DFT results

rev-vdW-DF2 predicts that *CH3CHCH2 → *CH3CHCH + *H over Mo(110) has a stretched C-H bond length in the TS geometry (bond breaking) of 1.61 Å, a modulus of the imaginary harmonic frequency of the transition structure on a rigid slab of 940 cm^-1, a total net Bader charge of the adsorbed species in the TS geometry of -0.99 e and a zero-point energy contribution to the forward activation barrier of -0.15 eV. rev-vdW-DF2 gives the dissociation of adsorbed CH3N(CH)CH3 into adsorbed CH3N(C)CH3 and H on the Al/Co-terminated CoAl(110) surface (remark: the saddle is mainly another motion than the bond's breaking) a stretched C-H bond length in the TS geometry (bond breaking) of 1.15 Å, a modulus of the imaginary harmonic frequency of the transition structure on a rigid slab of 324 cm^-1, a total net Bader charge of the adsorbed species in the TS geometry of -0.73 e and a zero-point energy contribution to the forward activation barrier of -0.05 eV. rev-vdW-DF2 predicts that the reaction iPr-amd* → CH3CH(CH2)NC(CH3)NCH(CH3)CH3* + H* on Al/Ni-terminated NiAl(110) (iPr-amd: N,N'-diisopropylacetamidinate) has a stretched C-H bond length in the TS geometry (bond breaking) of 1.56 Å, a modulus of the imaginary harmonic frequency of the transition structure on a rigid slab of 1021 cm^-1, a total net Bader charge of the adsorbed species in the TS geometry of -1.18 e and a zero-point energy contribution to the forward activation barrier of -0.14 eV. rev-vdW-DF2 gives the reaction Ru(C2H5)Cp(CO)2* → Ru(C2H4)Cp(CO)2* + H* on Ru(0001) precovered with 3.1 C2H5 per nm² (1.59 nm² surface supercell) (remark: the barrier may be too high, as the path starts above the reactants' lowest state) a stretched C-H bond length in the TS geometry (bond breaking) of 1.57 Å, a modulus of the imaginary harmonic frequency of the transition structure on a rigid slab of 966 cm^-1, a total net Bader charge of the adsorbed species in the TS geometry of -1.10 e and a zero-point energy contribution to the forward activation barrier of -0.20 eV. rev-vdW-DF2 predicts that *CCHCH2CCCH2CH2CHO → *CCHCH2CCCH2CH2CO + *H over Ir(211) has a stretched C-H bond length in the TS geometry (bond breaking) of 1.41 Å, a modulus of the imaginary harmonic frequency of the transition structure on a rigid slab of 584 cm^-1, a total net Bader charge of the adsorbed species in the TS geometry of -0.88 e and a zero-point energy contribution to the forward activation barrier of -0.12 eV. rev-vdW-DF2 gives *CH2CHCHCH2 → *CH2CHCHCH + *H over Rh(111) a stretched C-H bond length in the TS geometry (bond breaking) of 1.59 Å, a modulus of the imaginary harmonic frequency of the transition structure on a rigid slab of 815 cm^-1, a total net Bader charge of the adsorbed species in the TS geometry of -0.22 e and a zero-point energy contribution to the forward activation barrier of -0.16 eV. rev-vdW-DF2 predicts that the reaction Ir(CH2CHCH2)* → Ir(CH2CCH2)* + H* on Si-terminated IrSi(011) (axes b < a < c) (remark: the barrier may be too low, as DFT didn't follow the whole path) has a stretched C-H bond length in the TS geometry (bond breaking) of 1.62 Å, a modulus of the imaginary harmonic frequency of the transition structure on a rigid slab of 930 cm^-1, a total net Bader charge of the adsorbed species in the TS geometry of -0.76 e and a zero-point energy contribution to the forward activation barrier of -0.19 eV. rev-vdW-DF2 predicts that the reaction CHCHCHCHCHO* + O* → CHCHCHCHCO* + OH* on the Co(0001) surface has a stretched C-H bond length in the TS geometry (bond breaking) of 1.48 Å, a H–O distance in the transition state, forming bond of 1.28 Å, a modulus of the imaginary harmonic frequency of the transition structure on a rigid slab of 1573 cm^-1, a total net Bader charge of the adsorbed species in the TS geometry of -1.95 e and a zero-point energy contribution to the forward activation barrier of -0.13 eV. rev-vdW-DF2 predicts that the reaction CH3* → CH2* + H* on Si-terminated PtSi(011) (axes b < a < c) has a stretched C-H bond length in the TS geometry (bond breaking) of 1.79 Å, a modulus of the imaginary harmonic frequency of the transition structure on a rigid slab of 680 cm^-1, a total net Bader charge of the adsorbed species in the TS geometry of -0.66 e and a zero-point energy contribution to the forward activation barrier of -0.12 eV. rev-vdW-DF2 gives *C2H6 → *C2H5 + *H over Pt(111) a stretched C-H bond length in the TS geometry (bond breaking) of 1.49 Å, a modulus of the imaginary harmonic frequency of the transition structure on a rigid slab of 916 cm^-1, a total net Bader charge of the adsorbed species in the TS geometry of 0.19 e and a zero-point energy contribution to the forward activation barrier of -0.12 eV. rev-vdW-DF2 gives the reaction C6H6* → cyclo[CCHCHCHCHCH]* + H* on Si-terminated tetragonal MoSi2(112) a stretched C-H bond length in the TS geometry (bond breaking) of 1.39 Å, a modulus of the imaginary harmonic frequency of the transition structure on a rigid slab of 922 cm^-1, a total net Bader charge of the adsorbed species in the TS geometry of -0.52 e and a zero-point energy contribution to the forward activation barrier of -0.17 eV. rev-vdW-DF2 predicts that *CH3C(CH3)NC(CH3)NC(CH2)CH2 → *CH3C(CH2)NC(CH3)NC(CH2)CH2 + *H over Cu(111) has a stretched C-H bond length in the TS geometry (bond breaking) of 1.59 Å, a modulus of the imaginary harmonic frequency of the transition structure on a rigid slab of 949 cm^-1, a total net Bader charge of the adsorbed species in the TS geometry of -0.68 e and a zero-point energy contribution to the forward activation barrier of -0.20 eV. rev-vdW-DF2 predicts that CH3CHC* dissociation to CH2CHC* + H* over Si-terminated HfSi(210) (lattice constants b < c < a) has a stretched C-H bond length in the TS geometry (bond breaking) of 1.64 Å, a modulus of the imaginary harmonic frequency of the transition structure on a rigid slab of 885 cm^-1, a total net Bader charge of the adsorbed species in the TS geometry of -1.73 e and a zero-point energy contribution to the forward activation barrier of -0.14 eV. rev-vdW-DF2 gives the reaction CH3CHCH* → CH3CHC* + H* on Al-terminated Al3Ti(110) a stretched C-H bond length in the TS geometry (bond breaking) of 1.67 Å, a modulus of the imaginary harmonic frequency of the transition structure on a rigid slab of 607 cm^-1, a total net Bader charge of the adsorbed species in the TS geometry of -2.10 e and a zero-point energy contribution to the forward activation barrier of -0.16 eV. rev-vdW-DF2 gives the reaction CH3N(CH3)CHCHN(CH3)CH3* → CH3N(CH2)CHCHN(CH3)CH3* + H* on Ni-terminated δ-Ni2Si(100) (axes b < a < c) a stretched C-H bond length in the TS geometry (bond breaking) of 1.57 Å, a modulus of the imaginary harmonic frequency of the transition structure on a rigid slab of 906 cm^-1, a total net Bader charge of the adsorbed species in the TS geometry of 0.10 e and a zero-point energy contribution to the forward activation barrier of -0.19 eV. rev-vdW-DF2 predicts that the reaction CH2C(C)CH2* → CH2C(C)CH* + H* on Al-terminated RuAl(100) precovered with 1.9 tmm per nm² (1.07 nm² cell, tmm: trimethylenemethane) has a stretched C-H bond length in the TS geometry (bond breaking) of 1.59 Å, a modulus of the imaginary harmonic frequency of the transition structure on a rigid slab of 1021 cm^-1, a total net Bader charge of the adsorbed species in the TS geometry of -2.91 e and a zero-point energy contribution to the forward activation barrier of -0.19 eV.